dehydrated amorphous SiO₂ with strained, exposed Si sites and 1.4 free OH/nm², O atom (in C5H7O2; bonded to C, and to Si of the surface; O-C 1.27 Å, O-surface Si 1.92 Å) of reacted acetylacetone (enol) (split into C5H7O2 (on Si) and H (on O)), adsorbed at a surface density of 0.69 × 10¹⁴ per cm²
functional: HSE06 ΔSCF on r²SCAN+rVV10 geometries
remark: its lab check passed, but had no case like this; one small patch, and a learned potential made the glass; the surface is metastable, as it has a lower form; other products may be lower
O 1s core-electron binding energy (CEBE) from the adsorbate-free substrate's vacuum level on a scale anchored to one measured line: 538.45 eV
ΔBE(O 1s) vs. the substrate peak: 0.29 eV